Calculated properties

According to LDA, a (11-20)-oriented surface of rhombohedral La4In3 (R-3) (slab thickness = 14.6 Å) has a mean density of states in a window of roughly ±0.2 eV centred on E_F of 0.968 states/eV per atom. According to MACE-MPA-0 (machine-learned potential), the (101) surface of IrRh4In5 (P4/mmm) (12.2 Å film) has a surface energy per unit area of 1.66 J/m2. According to PBEsol, Cl substituting for O (next to 4 Ca) in Ca2Ru2O7 (I41/amd) (1 in 28) has an energy of substitution of 0.82 eV. At the r2SCAN level, the neutral point defect V(Ga) in rhombohedral Sc2InGaN4 (R3m) (32-site supercell) (remark: doubtful: the moment doesn't fit the electron count, so bands are partly filled on this k-mesh) shows a total spin magnetic moment of the cell of 2.392 μ_B and a highest spin moment of any atom of 0.531 μ_B.